orthorhombic B1 Bi3 O6 (Pnma) / DFT (r2SCAN) / energy above hull: 85 meV/atom / cohesive energy: 4.57 eV/atom / density: 8.21 g/cm³ / formation energy with spin-orbit coupling: -1.422 eV/atom
tetragonal Cu2 La1 O4 (I4_1/a) / DFT (r2SCAN) / electron density of states mass: 2.0 m_e / effective density of conduction states at 300 K: 7.1e+19 per cm³ / distance to the next conduction band of its spin: 0.20 eV / hole mass: 14 m_e / hole density of states mass: 15 m_e / effective density of valence states at 300 K: 1.4e+21 per cm³
orthorhombic Mo1 Rh1 V6 (Cmmm) / DFT (r2SCAN) / electrons per atom (filled shells, V 3d): 3.9 / band centre from the Fermi level (filled shells, V 3d): -1.53 eV / electrons per atom (filled shells, Mo 4d): 5.5 / band centre from the Fermi level (filled shells, Mo 4d): -2.31 eV / electrons per atom (filled shells, Rh 4d): 8.2 / band centre from the Fermi level (filled shells, Rh 4d): -3.72 eV
monoclinic Bi2 O4 Sr1 (C2/m) / r2SCAN+rVV10 / elastic constant (C11): 52.0 GPa / elastic constant (C12): 17.6 GPa / elastic constant (C13): 15.2 GPa / elastic constant (C22): 135 GPa / elastic constant (C23): 19.0 GPa / elastic constant (C33): 40.8 GPa
ErSCl (Pmmn) / r2SCAN+rVV10 / formation energy: -2.55 eV/atom
orthorhombic Nb1 Sb1 V2 (Ama2) / DFT (r2SCAN) (remark: With all its spins parallel, the crystal lies 1.7 meV per spin above this order in r2SCAN, which is far less than in the model. So its spins don't follow the model, and none of these values can be relied on) / Curie Weiss temperature: -25 K
orthorhombic In3 Mg1 Pd2 (Cmcm) / DFT (r2SCAN) / plasma frequency: 4.37 eV / rms Fermi velocity: 8.51 ×10⁵ m/s / resistivity times mean free path: 22.9 ×10⁻¹⁶ Ω m² / lowest plasma frequency: 2.57 eV / highest plasma frequency: 6.18 eV / resistivity times mean free path along best axis: 11.9 ×10⁻¹⁶ Ω m²
ScHf3Ni2 (Pmc21) / DFT (r2SCAN) / plasma frequency: 2.39 eV / rms Fermi velocity: 2.85 ×10⁵ m/s / resistivity times mean free path: 26.7 ×10⁻¹⁶ Ω m² / lowest plasma frequency: 1.47 eV / highest plasma frequency: 3.43 eV / resistivity times mean free path along best axis: 14.1 ×10⁻¹⁶ Ω m²
monoclinic C8H8Cl2CoN2S2 (C2/c) / r2SCAN+rVV10 / nearest neighbours (N–H): 1.02 Å / nearest neighbours (H–C): 1.08 Å / nearest neighbours (N–C): 1.32 Å / nearest neighbours (C–C): 1.39 Å / nearest neighbours (C–S): 1.70 Å / nearest neighbours (Co–Cl): 2.24 Å
monoclinic C3 Mn2 Y2 (C2/m) / DFT (r2SCAN) / elastic constant (C44): 51.5 GPa / elastic constant (C55): 94.5 GPa / elastic constant (C66): 94.7 GPa / elastic constant (C15): -20.6 GPa / elastic constant (C25): 18.1 GPa / elastic constant (C35): 33.0 GPa
hexagonal Fe3 Mn1 Nb2 (P6_3/mmc) / DFT (r2SCAN) / shear modulus: 91.0 GPa / Young's modulus: 230 GPa / Poisson ratio: 0.27 / density: 8.22 g/cm³ / hydrostatic bulk modulus: 164 GPa / universal anisotropy index: 0.14
tetragonal Br5 Cd1 Rb3 (I4/mcm) / hybrid DFT (HSE06) / calculated band gap: 4.10 eV